Simulation summary

compound & symmetry & system & method & result & experimental value \\
\hline
pyrite IrO$_2$ & - & (111) biaxial strain, ε = -1% & PBEsol & a 4.843 angstrom; density ρ 13.12 g/cm3; mean nearest-neighbour (NN) spacing 1.976 angstrom; shortest bond length from Ir to its first coordination sphere 1.970 angstrom; maximum distance from Ir to its first-shell neighbors 1.993 angstrom; perpendicular strain ε$_⊥$ along the (111) normal 0.766 % & unstrained IrO2 (P42/mnm): density = 11.7 g/cm³ \\
TiTaSi$_2$ & P$\bar{6}$m2, No. 187 & - & PBEsol & a 2.907 angstrom; unit cell dimension c 8.261 angstrom; density ρ 7.825 g/cm3; mean nearest-neighbour (NN) spacing 2.647 angstrom; shortest bond length from Ti to its first coordination sphere 2.633 angstrom; maximum distance from Ti to its first-shell neighbors 2.908 angstrom & - \\
PrRhNiGe$_9$ & C2/c, No. 15 & - & PBE & a 6.369 angstrom; unit cell dimension b 22.99 angstrom; unit cell dimension c 6.464 angstrom; lattice parameter β (conventional cell) 90.10 ° & - \\
Ta$_5$NbN$_6$ & Cm, No. 8 & - & PBE & a 10.46 angstrom; unit cell dimension b 5.847 angstrom; unit cell dimension c 5.233 angstrom; density ρ 12.96 g/cm3; mean nearest-neighbour (NN) spacing 2.091 angstrom; lattice parameter β (conventional cell) 120.0 ° & - \\